Calculated properties

La<sub>2</sub>Cu<sub>2</sub>Ga(101) surface (#127), 7.0 Å film by DFT-r2SCAN -> γ<sub>surf</sub> 1.01 J m⁻²
MgYNiCu (F-43m), (110) surface, 11.4 Å film by DFT-PBEsol -> calculated E<sub>g</sub> 0.00 eV